DFT results

crystal	symmetry	system	method	remark	average Fermi velocity [×10⁵ m/s]
Ti6Ge5	Ibam	r2SCAN structure, axes c < a < b	LAK	-	1.94
Nb6Zn7	R-3m	r2SCAN structure	DFT (r2SCAN)	-	3.43
BaIn2	Imma	r2SCAN structure, axes a < b < c	r2SCAN+SOC	-	5.75
NiBi3	Pnma	r2SCAN structure, axes b < a < c	hybrid DFT (HSE06)	without dispersion, so weakly bound layers or chains may lie too far apart	5.51
L21 Pd2ScAl	-	r2SCAN structure	DFT-PBEsol	the lattice has imaginary phonons at 295 K in one or more functionals	6.52
Lu2Ni12As7	P-6	r2SCAN structure	r2SCAN+SOC	-	2.11
Zr2Cu	C2/m	r2SCAN structure, axes b < c < a	DFT-PBEsol	-	2.78
CaAl2Ge2	P-3m1	r2SCAN structure	DFT-PBEsol	-	5.07